First-principles data

PtPdF5 (space group C2/c), Ir_{Pt}, on 1 of 4 sublattice sites; r2SCAN meta-GGA (remark: doubtful: the cells may be in different spin or electronic states, so their differences needn't come from the stated change); DOS within ~0.4 eV of E_F 0.204 states/eV per atom
potassium calcium chloride (KCaCl3) (space group Cmcm), neutral Va_{Ca}, pure-element reservoirs, 30-atom supercell; r2SCAN meta-GGA (remark: doubtful: the cell, or its vacuum, may be too small for this result); energy of formation 10.04 eV